- tetragonal TiSrO₃ (space group I4/mcm, no. 140), titanium-site mercury (Hg_Ti), net spin 1 μB at charge -1 and 0 μB at charge -2: DD-r2SCAN (remark: one charge is never the lowest (negative U); depends on the cell's size; may include a distortion of the host itself; such values missed their lab check) lattice relaxation energy in charge state -1, starting from the relaxed structure of charge state -2 0.97 eV, HR factor, q = -1, starting at the q = -2 geometry 34, ħΩ (charge -1, -1/-2 configuration coordinate) 21 meV, lattice relaxation energy in charge state -2, starting from the relaxed structure of charge state -1 1.10 eV, HR factor, q = -2, starting at the q = -1 geometry 38, ħΩ (charge -2, -1/-2 configuration coordinate) 23 meV
- zinc-blende ZnSe, zinc-site lead (Pb_Zn), net spin 1 μB at charge +1 and 0 μB at charge 0: HISS (remark: such values missed their lab check) lattice relaxation energy in charge state +1, starting from the relaxed structure of charge state 0 0.33 eV, HR factor, q = +1, starting at the q = 0 geometry 15, ħΩ (charge +1, +1/0 configuration coordinate) 20 meV, lattice relaxation energy in charge state 0, starting from the relaxed structure of charge state +1 0.37 eV, HR factor, q = 0, starting at the q = +1 geometry 17, ħΩ (charge 0, +1/0 configuration coordinate) 21 meV
- zinc-blende GeSi, germanium-site manganese (Mn_Ge): HSE06 (remark: unreliable, as a larger cell changes the relaxation energy greatly; this method missed its lab check on levels) reorganisation energy λ for electron capture by a centre of charge 0 0.16 eV
- zinc-blende GaAs (space group F-43m, no. 216), sulfur–vacancy complex (S_As–V_As), net spin 0 μB at charge 0 and 1 μB at charge -1: HSE06 (remark: the same atoms are lower as another defect; it has rearranged away from the named sites; such values missed their lab check) lattice relaxation energy in charge state 0, starting from the relaxed structure of charge state -1 0.56 eV, lattice relaxation energy in charge state -1, starting from the relaxed structure of charge state 0 0.71 eV
- C (space group Fd-3m), W on C's site, net spin 2 μB at charge 0 and 1 μB at charge -1: r2SCAN (remark: such values missed their lab check) lattice relaxation energy in charge state 0, starting from the relaxed structure of charge state -1 0.03 eV, HR factor, q = 0, starting at the q = -1 geometry 0.34, ħΩ (charge 0, 0/-1 configuration coordinate) 84 meV, lattice relaxation energy in charge state -1, starting from the relaxed structure of charge state 0 0.03 eV, HR factor, q = -1, starting at the q = 0 geometry 0.34, ħΩ (charge -1, 0/-1 configuration coordinate) 84 meV
- diamond cubic Si (space group Fd-3m), In on Si's site next to interstitial O, net spin 1 μB at charge 0 and 0 μB at charge -1: HISS (remark: the pair isn't bound at some charges; such values missed their lab check) lattice relaxation energy in charge state 0, starting from the relaxed structure of charge state -1 0.35 eV, lattice relaxation energy in charge state -1, starting from the relaxed structure of charge state 0 0.41 eV
- zinc-blende GaP (space group F-43m), Cu on Ga's site, net spin 2 μB at charge 0 and 1 μB at charge -1: DD-r2SCAN (remark: such values missed their lab check) lattice relaxation energy in charge state 0, starting from the relaxed structure of charge state -1 0.10 eV, HR factor, q = 0, starting at the q = -1 geometry 4.8, ħΩ (charge 0, 0/-1 configuration coordinate) 17 meV, lattice relaxation energy in charge state -1, starting from the relaxed structure of charge state 0 0.11 eV, HR factor, q = -1, starting at the q = 0 geometry 5.2, ħΩ (charge -1, 0/-1 configuration coordinate) 18 meV
- corundum (Al₂O₃), lanthanum–vacancy complex (La_Al–V_O), net spin 1 μB at charge +3 and 0 μB at charge +2: HSE06 (remark: from an extrapolated curve; such values missed their lab check) lattice relaxation energy in charge state +3, starting from the relaxed structure of charge state +2 1.27 eV, HR factor, q = +3, starting at the q = +2 geometry 19